DFT results

HSE06 hybrid DFT predicts that Sr6YGaB6O18 in R-3, rhombohedral has a theoretical least direct gap of 6.53 eV, a theoretical band gap with spin-orbit coupling of 6.46 eV, a density of 4.37 g/cm³ and an energy above competing phases of -1 meV/atom.